Calculated properties

r²SCAN run on amorphous In-Ga oxide (In:Ga = 1:1), In atom (bonded to 5 O; to 6 O without the defect; 2.25 Å from the defect) at an O vacancy (charge 0; the missing O was bonded to 3 In and 1 Ga; nearest metals In at 1.7 Å, Ga at 1.8 Å, In at 2.2 Å, In at 2.6 Å and Ga at 3.0 Å) (remark: such values missed their lab check, which had only other elements; a learned potential made the glass; the sign means little, as η is near 1) finished: ¹¹⁵In nuclear quadrupole coupling constant (C_Q) = 232 MHz, EFG asymmetry parameter η = 0.99
PBEsol (partly with r²SCAN force constants) + T-matrix and Boltzmann transport run on 4H-SiC (space group P63mc), interstitial Zn, 4H polytype, neutral, 1e20 defects/cm³ (remark: the same calculation in r2SCAN missed its lab check; from a small supercell, whose images affect the defect strongly) finished: in-plane (⊥ c) lattice thermal conductivity at room temperature = 152 W m⁻¹ K⁻¹, lattice thermal conductivity along the c axis at room temperature = 134 W m⁻¹ K⁻¹
r²SCAN on HSE06 geometries run on cubic GaP, antimony replacing gallium (SbGa), spin-1/2 defect with charge -1 in a roughly C_3v configuration finished: net unpaired spin on all gallium atoms combined = 0.20 electrons, net unpaired spin on all phosphorus atoms combined = 0.48 electrons, net unpaired spin on all antimony atoms combined = 0.33 electrons
r²SCAN+rVV10 run on bulk SnF4 (space group I4/mmm), etch reaction SnF4(s) + 2 NH3(g) → SnF2(NH2)2(g) + 2 HF(g) finished: overall reaction energy per atom removed = 2.93 eV
r²SCAN run on a-In-Zn-O (cation ratio In:Zn = 2:1), O atom (bonded to 3 In and 1 Zn; 3.60 Å from the defect) at interstitial H (charge +1; as a hydroxyl; nearest metals Zn at 2.5 Å, In at 2.6 Å, In at 2.6 Å, Zn at 2.7 Å and In at 2.8 Å) (remark: such values missed their lab check; a learned potential made the glass) finished: ¹⁷O quadrupolar coupling constant C_Q = 2.87 MHz, EFG asymmetry parameter η = 0.56
optB86b-vdW on r²SCAN geometries run on ZrC (space group Fm-3m, No. 225), antimony diffusion by exchange with a vacancy, replacing zirconium, with a zirconium-site vacancy as its partner (remark: not checked against measurements; a lower path may be missing; activation energies built on it missed their lab check) finished: barrier to long-range 3D migration = 5.40 eV, E_saddle,max (solute hops) − E_min (solute–vacancy pair) = 3.12 eV
a mean-field microkinetic model on rev-vdW-DF2 (worse than guessing on published processes) run on Ni deposition on an Ni(111) substrate by thermal ALD with sequential exposures to NiCl2 and then HCOOH, doses: 10 Pa for 2 s then 100 Pa for 10 s, with 5 s purges (remark: this model missed its lab check; growth may be false or begin too cold, as the functionals may put it too far downhill; may miss an oxide, with no Hubbard U; no growth of Ni; growth may be false, as a reactant would probably just condense) finished: net growth per cycle (GPC) of Ni at 100 °C = 0.00 atoms/nm², net growth per cycle (GPC) of Ni at 200 °C = 0.048 atoms/nm²
CCSD(T)//ωB97X-D3(BJ) run on homogeneous gas reaction in which MoF5 and BCl3 swap ligands to yield MoClF4 and BCl2F (remark: not checked against measurements) finished: enthalpy of reaction at 298 K = -67.8 kJ/mol
r²SCAN run on GaSb (F-43m) with Cd replacing 1.56% of the Ga atoms (2.7×10²⁰ cm⁻³), periodically arranged neutral impurities, cell dimensions from r2SCAN+rVV10 for the undoped crystal, no spin-orbit interaction (remark: not checked against measurements) finished: energy of the L-point electron valley measured from the conduction-band edge, without doping = 0.194 eV, doping-induced shift of the L valley relative to the conduction band edge = -0.004 eV, E_Δ − E_CBM (undoped, valley at k = 0.81 k_X) = 0.558 eV, change with doping in the height above the conduction band edge of the valley lying 0.81 of the way from Γ to X = -0.004 eV
r²SCAN+rVV10 run on α-cristobalite SiO2(101) with 4.9 single silanols per nm², band of the antisymmetric deformation of CH3 bonded to Si (6 modes per cell) at the reacting site before the step O-SiMe3* + SiH(NMe2)3 → O-SiH(NMe2)2* + SiMe3(NMe2) (earlier: SiMe3(NMe2) binds at O-H and loses NMe2 as HNMe2), 1.6 nm² cell (remark: not checked against measurements) finished: IR band intensity per simulation cell (electric field along the surface normal) = 8.4 km/mol
r²SCAN ΔSCF on r²SCAN+rVV10 geometries run on bare, unpassivated (10-10) GaN, surface Ga atom (bonded to 3 N, and to F of the adsorbate; 0.1 Å below the adsorbate-free surface's top heavy atom) beside intact adsorbed MoF6, coverage 1.01 × 10¹⁴ cm⁻² (remark: its lab check passed, but had no case like this; its calibration, in a metal, may not carry over) finished: Ga 2p3/2 BE (vs. E_vac of the adsorbate-free surface, one-point calibration to experiment) = 1122.02 eV
r²SCAN run on C-on-O substitutional defect near the amorphous Al2O3/amorphous InGa3Zn2O8 heterointerface, 5.9 Å from interface 1 on the amorphous InGa3Zn2O8 side (remark: one site in one model; shallow levels aren't counted; includes a wider rearrangement of the stack) finished: q for E_VBM ≤ E_F ≤ E_CBM in a-InGa3Zn2O8 = 6 e
DD-PBE0 on HSE06 geometries run on HfZrO4 (space group Pc, No. 7), tantalum–aluminum complex (TaHf–AlZr), polar orthorhombic phase, Hf and Zr in alternate (001) planes, charge +1, spin 1/2, about C1 symmetry, nucleus: O with 1 Al at 1.98 Å, 1 Zr at 2.04 Å and 1 Hf at 2.15 Å, 2.43 Å from the atom with the most spin (remark: a lower, rearranged state exists) finished: a_iso(¹⁷O) = -23.7 MHz, ¹⁷O anisotropic hfi parameter (A∥ − a)/2 = -22.4 MHz, ¹⁷O C_Q = -1.57 MHz, Voronoi spin population of the atom = 0.133 electrons
DD-RSH-CAM run on GaAl3P4 (space group P-43m, No. 215), silicon replacing aluminum (SiAl), alloy with ordered site occupancies (remark: this method missed its lab check) finished: maximum stable charge state = 1 e, lower end of the stable charge-state range = 0.00 e
r²SCAN run on amorphous 1:2:1 indium-gallium-zinc oxide, Ga atom (bonded to 6 O; 3.96 Å from the defect) at an O vacancy holding one H (charge +1; as H on metal; the missing O was bonded to 2 Ga and 1 Zn; nearest metals Ga at 1.7 Å, Zn at 2.2 Å, Ga at 2.9 Å, Ga at 3.0 Å and Zn at 3.3 Å) (remark: such values missed their lab check; a learned potential made the glass; includes a lasting rearrangement of the glass) finished: NQCC C_Q for Ga-71 = 12.1 MHz, EFG asymmetry parameter η = 0.78
rev-vdW-DF2 run on antiparallel bilayer of CdI2-type ZnBr2 on GaSe sliding from AbbA BaC to AbbA CbA stacking, atomic planes listed from the bottom, A/B/C for anions, layers strained to share one in-plane unit cell (remark: not checked against measurements) finished: lattice parameter a = 3.768 Å, electrostatic potential step change (top − bottom, in vacuum) = 20.0 mV, switchable 2D polarization (half the absolute change in out-of-plane dipole moment per unit area) = 0.088 pC/m
r²SCAN-D4/SMD//B3LYP-D4 run on the aqueous cleavage of the Si-Sb bond of SiH2(OH)-SbH2 (a cluster model of antimony-doped silicon) by OH⁻ with N(CH3)4⁺, 3 further explicit waters, etchant at 1 mol/L, its parts already together, direct path with no adduct (remark: this method missed its lab check) finished: Gibbs free energy of the reactant complex relative to the separated reactants at 25 °C = -20.1 kJ/mol, Gibbs energy of the first transition state relative to the separated reactants (Si-O forms, Si-Sb breaks and 2 H transfers, 25 °C) = 33.1 kJ/mol, relative Gibbs energy ΔG of the intermediate (bond cleaved, incoming group bound to the central atom, 25 °C, separated reactants as zero) = -48.2 kJ/mol, ΔG of TS2 vs. separated reactants (H transfer, 25 °C) = -37.5 kJ/mol, Gibbs free energy of the product complex relative to the separated reactants at 25 °C = -78.0 kJ/mol
PBEsol on r²SCAN geometries run on MoC (space group P-6m2), Mn migration by the vacancy mechanism, on C's site, paired with a vacancy of C (remark: not checked against measurements; activation energies built on it missed their lab check) finished: barrier to migration parallel to the (001) plane = 2.42 eV, upper-bound activation energy for migration in three dimensions = 4.53 eV, E_saddle,max (solute hops) − E_min (solute–vacancy pair) = 1.87 eV
rev-vdW-DF2 run on the reaction N2O* → NO* + N* on Ir(111) precovered with 2.9 CH2CHCH2 per nm², 1.03 nm² cell (remark: this method missed its lab check on clean surfaces' barriers; the barrier may be far too high, as the path may not begin at the reactant's lowest pose) finished: energy barrier for the surface reaction from the adsorbed initial state = 0.76 eV, reverse E_a relative to isolated adsorbed products = 1.91 eV, apparent activation barrier, referenced to the gas-phase reactant = -0.22 eV, ΔE_TS relative to the clean surface (gas-phase reference for both) = 0.03 eV
GGA-PBEsol run on (30-32)-oriented Co surface (space group P63/mmc, No. 194), non-reconstructed, misoriented from (10-11), terraces capped by a narrowly spaced plane pair, second most energetically favorable edge termination at the PBEsol level, its lowest-coordination site being Co with 6 nearest neighbors (remark: not checked against measurements) finished: surface formation energy = 3.08 J m⁻² [expt.: Co (phase not stated): mean surface energy 2.282 J/m² (high temperature, printed temperature unit doubtful)]
ωB97M-V/C-PCM//B3LYP-D4 run on Si(OH)3-Si(OH)3 + HF reaction in water (Si–Si cleavage, cluster model of Si), with 3 extra explicit water molecules and 1 M etchant, via an associative route (remark: this method missed its lab check) finished: Gibbs free energy barrier at 25 °C (largest rise from the reactants or any preceding minimum) = 83.9 kJ/mol, per-bond log10 TST rate (rate in s⁻¹) for 1 M etchant at T = 25 °C = -1.9
r²SCAN+rVV10 run on AlN(0001), with NH2 on three in four of the top Al atoms and NH3 on the rest, band of the symmetric N-H stretch of weakly hydrogen-bonded NH2 bonded to Al (6 modes per cell), 1.0 nm² cell (remark: not checked against measurements; the slab has an unscreened polarization field) finished: IR band intensity per simulation cell (electric field along the surface normal) = 0.2 km/mol
HSE run on C (space group Fd-3m), manganese substitutional, charge 0, spin 1/2, about D2d symmetry, nucleus: C with 4 C at 1.54 Å, 3.57 Å from the atom with the most spin, mean of 2 alike finished: ¹³C Fermi contact term a = 0.32 MHz, dipolar ¹³C hyperfine coupling constant T (A∥ = a_iso + 2T) = 0.53 MHz, Voronoi spin population of the atom = 0.000 electrons
BEEF-vdW on rev-vdW-DF2 geometries run on clean Rh(111), ordered monolayer of the phosphonic acid C11H25O4P (R-PO(OH)2 → RPO3H* + ½ H2, R = 11-hydroxyundecyl), coverage 4.02 molecules nm⁻², 1 per surface cell (remark: this kind of calculation missed its lab check; such changes were mostly too negative) finished: work function change upon coating = -1.43 eV
r²SCAN run on InP (space group F-43m, No. 216), cadmium on the indium sublattice at the P-core 90° Shockley partial dislocation, Burgers vector 1/6⟨112⟩, line along ⟨110⟩, glide plane (111), core structure: glide set, with the double-period reconstruction, one defect per 16.7 Å of line finished: distance between cadmium and its closest atom in the bulk, charge -1 = 2.56 Å, q_Löwdin(Cd), bulk, defect charge -1 = 1.30 e
r²SCAN run on Ga dangling bond back-bonded to three N atoms near the Al2SiO5/GaN(0001) interface, 0.9 Å into the GaN from interface 1, the Ga face, (0001), of GaN against Al2SiO5, total charge 0, reaction: Ga-H + H′2 → Ga-H′ + HH′ (remark: one path at one site in one model; only H's modes are counted; not checked against measurements) finished: ZPE correction to the forward barrier (H) = -0.053 eV, zero-point energy correction to the forward activation energy, with deuterium = -0.037 eV, ΔZPE of the reverse barrier with hydrogen = -0.060 eV, change in reverse barrier height due to zero-point energy, D case = -0.042 eV, zero-point energy of the products minus that of the reactants, with hydrogen = 0.007 eV, ZPE correction to the reaction energy (D) = 0.005 eV
LAK on r²SCAN geometries run on amorphous 3:1:1 indium-gallium-zinc oxide, O atom (bonded to 3 In and 1 Ga; 2.74 Å from the defect) at interstitial H (charge -1; as a hydroxyl; nearest metals In at 2.4 Å, In at 2.7 Å, In at 2.7 Å, In at 3.0 Å and Ga at 3.2 Å) (remark: such values missed their lab check; a learned potential made the glass; the structure isn't a minimum in HSE06; it may ionize in a larger cell; metals trap two of the electrons, and in HSE06 such forms are almost never as stable as charge +1) finished: ¹⁷O quadrupolar coupling constant C_Q = -2.06 MHz
DD-PBE0 run on H_i in a-In-Al-Zn-O (In:Al:Zn = 3:1:2) (remark: a learned potential made the glass; not checked against measurements; in r2SCAN it would probably ionise first at some sites; a larger cell would probably lower r2SCAN's barrier at most sites) finished: std. dev. over sites of the lowest single-hop barrier, H from metal to hydroxyl, charge -1 = 0.48 eV
LAK on r²SCAN geometries run on 3C polytype of SiC (F-43m) with indium substituting for 6.25% of the carbon at a dopant density of 3.0×10²¹ cm⁻³, regularly spaced neutral dopants, constrained to the pristine r2SCAN cell, no SO coupling (remark: not checked against measurements; the valence band edge is ill-defined) finished: shift of the lowest majority-spin VBM-derived level upon doping = -0.581 eV, spectral weight of the lowest majority-spin VBM-derived level = 66 %, energy shift on doping of the second-lowest component of the split valence band maximum in the majority-spin channel = 1.834 eV, majority-spin spectral weight of the second-lowest VBM sublevel = 25 %
RPBE//r²SCAN+rVV10 run on Si0.5Ge0.5(100)-(2×1), with one H on each dimer atom, after adsorbing 6.5 O per nm², 1.23 nm² cell (remark: a rebuilt layer, which a real surface needn't reach; one random arrangement of the alloy; r2SCAN+rVV10 missed its lab check on level shifts) finished: surface-modification-induced change in vacuum level relative to the electrostatic potential at the slab center = 0.13 eV
r²SCAN run on ZrO2 (space group Pca21, No. 29), polar orthorhombic phase (b < c < a), tension in the [010] direction, other stresses zero finished: minimum acoustic wave modulus ρv_min² (12.5% strain in tension) = 8.3 GPa
DD-r²SCAN run on beta-Ga2O3 (space group C2/m), P on O's site, on the O site with 3 Ga neighbours at a mean 1.91 Å, net spin 1 μB at charge +2 and 0 μB at charge +1, in a metastable form at charge +1 (remark: one charge is never the lowest (negative U); such values missed their lab check) finished: vertical transition energy for radiative electron capture, initial charge state +2 = 1.39 eV, vertical photoionization energy for electron emission from charge state +1 = 3.90 eV